DFT results

We ran r2SCAN+rVV10 on As2Ga2S3Te3 (space group R3m) (-1% biaxial strain in the (0001) plane) and found that its lattice constant a is 3.742 Å, its cell parameter along the c axis is 57.11 Å, its crystallographic density D_x is 5.527 g cm⁻³, its average nearest-neighbor distance ⟨d_NN⟩ is 2.634 Å, its minimum first-shell distance around S is 2.432 Å and its largest S–ligand distance in the first coordination shell is 2.786 Å. When rhombohedral Ga2Al2N3Sb (space group R3m, rhombohedral) is calculated with PET-MAD-S 1.6 (machine-learned potential), the average volume per atom is 15 Å³/atom.